Calculated properties

compound; functional; remark; forward barrier Ea,fwd, referenced to the adsorbed reactant [eV]; transition-state energy referenced to the vapour-phase reactant [eV]
decomposition of chemisorbed or physisorbed SiClF3 to surface-bound SiClF2 and F on Si/Ti-terminated Ti5Si3(0001); rev-vdW-DF2; "this method missed its lab check; the program warned about an electronic state; the barrier may be too low, as DFT didn't follow the whole path"; 0.12; -1.73